| Crystal | Space group | System | Method | Binding energy (positive if they attract) (Ba_Hf(-2) + Ba_Hf(-2) → Ba_Hf–Ba_Hf(-4)) [eV] |
|---|---|---|---|---|
| monoclinic HfO$_{2}$ | P2$_{1}$/c | Ba$_{Hf}$-Ba$_{Hf}$ pair | r2SCAN | 0.47 |